DFT results

Within r2SCAN molecular dynamics, a knocked-on phosphorus atom in indium(III) phosphide (F-43m) (PKA bonded to 4 In, 144-atom supercell, T = 0 K, recoil about 3° off [100] and 52° from the direction to a bonded neighbor, impact parameter 1.9 Å with the In atom 4.5 Å ahead, single trajectory at a PKA energy of 10.9 eV) is found to have a distance between the recoiling atom and its original site 437.37 fs into the recoil of 5.12 angstrom and a distance between the recoiling atom and its original site 651.29 fs into the recoil of 5.37 angstrom.
Within r2SCAN molecular dynamics, a knocked-on aluminum atom in aluminium fluoride (176-atom α-AlF3 supercell at 0 K, 6-fold F-coordinated recoil atom, v ∥ [-0.73 1 -0.27 0.68], 43° to the nearest bond, b = 0.8 Å for the F atom 3.6 Å ahead, one trajectory, T_recoil = 29.7 eV) is found to have a distance between the recoiling atom and its original site 3.86 fs into the recoil of 0.55 angstrom, a distance between the recoiling atom and its original site 5.43 fs into the recoil of 0.76 angstrom, a distance between the recoiling atom and its original site 7.07 fs into the recoil of 0.95 angstrom, a distance between the recoiling atom and its original site 10.74 fs into the recoil of 1.34 angstrom, a distance between the recoiling atom and its original site 16.18 fs into the recoil of 1.85 angstrom and a distance between the recoiling atom and its original site 23.73 fs into the recoil of 2.43 angstrom.
A knocked-on carbon atom in silicon carbide (P63mc) (4H polytype, single trajectory of a 97.2 eV PKA on one of the inequivalent sites, coordinated by 4 Si, 192-atom supercell at 0 K, recoil direction about 3° from [000-1] and 3° from the direction to a bonded neighbor, impact parameter 0.1 Å with the Si atom 1.9 Å ahead) was studied in r2SCAN molecular dynamics, where its distance between the recoiling atom and its original site 2.29 fs into the recoil equals 0.87 angstrom, its distance between the recoiling atom and its original site 3.22 fs into the recoil equals 1.11 angstrom, its distance between the recoiling atom and its original site 4.92 fs into the recoil equals 1.20 angstrom, its distance between the recoiling atom and its original site 7.53 fs into the recoil equals 0.88 angstrom, its distance between the recoiling atom and its original site 10.69 fs into the recoil equals 0.62 angstrom and its distance between the recoiling atom and its original site 15.9 fs into the recoil equals 1.03 angstrom.
Within r2SCAN molecular dynamics, a knocked-on oxygen atom in IGZO (layered, Ga/Zn ordered, cell edges b < a < c, bound to 2 Ga and 2 Zn, 182 atoms in the cell, 0 K, PKA direction [-0.03 -1 -0.16] (44° from the nearest bond direction), aimed 0.7 Å wide of the Ga atom 3.9 Å ahead, one 17.2 eV recoil trajectory) (remark: may be off, as a trajectory didn't conserve energy well) is found to have a distance between the recoiling atom and its original site 313.71 fs into the recoil of 4.74 angstrom and a distance between the recoiling atom and its original site 467.46 fs into the recoil of 4.69 angstrom.